Q: What does rev-vdW-DF2 give for antiperovskite Ca3SnO in Pm-3m (-4.5% uniaxial strain along [111])?
A: The strain energy is 18.21 meV/atom and the σ (uniaxial, tension positive) is -5.894 GPa.

Task: estimate the PBEsol result for ordered GeS<sub>0.2</sub>Se<sub>0.6</sub>Te<sub>0.2</sub> in R3m (+1% biaxial strain in the (0001) plane, other dimensions held).
Answer: strain energy 1.936 meV/atom and average in-plane stress (tensile positive) 1.369 GPa

Q: What does PET-OMat-S (machine-learned potential) give for BeZn<sub>3</sub>S<sub>4</sub> in R3m (+1.6% uniaxial strain along [1-100])?
A: The strain energy is 1.437 meV/atom and the σ (uniaxial, tension positive) is 1.531 GPa.

Q: What does PBEsol give for PbSn<sub>2</sub>ZnS<sub>4</sub> in Cm (-3% biaxial strain in the (100) plane)?
A: The strain energy is 7.817 meV/atom and the average in-plane stress (tensile positive) is -1.768 GPa.

Q: What does PBEsol give for ordered Hg<sub>0.375</sub>Zn<sub>0.625</sub>S<sub>0.625</sub>Se<sub>0.375</sub> in P3m1 (+1.2% biaxial strain in the (0001) plane)?
A: The strain energy is 2.093 meV/atom and the average in-plane stress (tensile positive) is 1.228 GPa.

Q: What does PET-OMat-S (machine-learned potential) give for Rh<sub>3</sub>AsP in I2<sub>1</sub>2<sub>1</sub>2<sub>1</sub> (+1.6% biaxial strain in the (100) plane)?
A: The strain energy is 6.612 meV/atom and the average in-plane stress (tensile positive) is 4.353 GPa.

Task: estimate the HSE06 result for Ga5N3As2 in R3m (-1% biaxial strain in the (10-10) plane).
Answer: strain energy 2.338 meV/atom and average in-plane stress (tensile positive) -2.400 GPa

Task: estimate the PBEsol result for Ag2Al2Se3Te in C2 (-2% biaxial strain in the (001) plane).
Answer: strain energy 4.353 meV/atom and average in-plane stress (tensile positive) -1.366 GPa

Q: What does LAK give for ordered Ge<sub>0.5</sub>Si<sub>0.5</sub>O<sub>2</sub> in Cmmm (+4.5% shear strain between [001] and [100])?
A: The strain energy is 13.07 meV/atom and the shear stress is 10.68 GPa.

Q: What does r2SCAN give for Ag<sub>2</sub>ZnPbS<sub>4</sub> in I-4 (-1.5% biaxial strain in the (001) plane)?
A: The strain energy is 1.597 meV/atom and the average in-plane stress (tensile positive) is -0.733 GPa.

Q: What does GAM give for InAl<sub>2</sub>N<sub>3</sub> in Imm2 (+1% biaxial strain in the (010) plane)?
A: The strain energy is 2.427 meV/atom and the average in-plane stress (tensile positive) is 3.380 GPa.

Task: estimate the MEAM (force field) result for L12 VPd<sub>3</sub> (+2.4% biaxial strain in the (111) plane) (remark: not the ground state).
Answer: strain energy 15.95 meV/atom and average in-plane stress (tensile positive) 6.807 GPa

Task: estimate the PET-OMat-S (machine-learned potential) result for ordered Mg<sub>0.8</sub>Zn<sub>0.2</sub>O in Immm (-1% biaxial strain in the (010) plane).
Answer: strain energy 1.743 meV/atom and average in-plane stress (tensile positive) -2.955 GPa

Task: estimate the optB88-vdW result for RbKAuAs in P2<sub>1</sub>/m (-2.25% biaxial strain in the (010) plane, other dimensions held).
Answer: strain energy 6.440 meV/atom and average in-plane stress (tensile positive) -1.555 GPa

Q: What does rigid-ion Morse (force field) give for ilmenite-type magnesium metagermanate (-3% biaxial strain in the (10-10) plane)?
A: The strain energy is 21.07 meV/atom and the average in-plane stress (tensile positive) is -11.85 GPa.

Task: estimate the MACE-MPA-0 (machine-learned potential) result for Mg<sub>4</sub>Cd<sub>2</sub>TeSe<sub>5</sub> in P1 (+1% uniaxial strain along [001]).
Answer: strain energy 0.400 meV/atom and σ (uniaxial, tension positive) 0.443 GPa

Q: What does Tersoff (force field) give for GeSi<sub>2</sub> in Imma (-2% biaxial strain in the (001) plane)?
A: The strain energy is 7.869 meV/atom and the average in-plane stress (tensile positive) is -3.063 GPa.

Task: estimate the r2SCAN+D3(BJ) result for AgInGeSe4 in I-4 (+1.5% uniaxial strain along [001], other dimensions held).
Answer: strain energy 0.896 meV/atom and σ (uniaxial, tension positive) 0.730 GPa

Q: What does LDA give for wurtzite ZnS in P63mc (+6.75% shear strain between [1-100] and [0001])?
A: The strain energy is 7.995 meV/atom and the shear stress is 2.019 GPa.

Task: estimate the PET-MAD-S 1.6 (machine-learned potential) result for PbCdSn<sub>2</sub>Se<sub>4</sub> in P2/m (-1.5% uniaxial strain along [100]).
Answer: strain energy 0.987 meV/atom and σ (uniaxial, tension positive) -0.782 GPa

Q: What does vdW-DF-cx give for tungsten triselenide in Pm-3m (+1.6% biaxial strain in the (001) plane) (remark: doubtful)?
A: The strain energy is 6.985 meV/atom.

Task: estimate the LDA result for Li<sub>2</sub>BaTiO<sub>4</sub> in I-42m (+1.5% uniaxial strain along [001], other dimensions held).
Answer: strain energy 1.057 meV/atom and σ (uniaxial, tension positive) 1.979 GPa

Q: What does PBEsol give for zinc telluride (+4.5% shear strain between [001] and [110])?
A: The strain energy is 5.703 meV/atom and the shear stress is 1.450 GPa.

Q: What does PBEsol give for high-pressure clinoenstatite (MgSiO3) in C2/c (-0.75% biaxial strain in the (001) plane)?
A: The strain energy is 0.820 meV/atom and the average in-plane stress (tensile positive) is -1.760 GPa.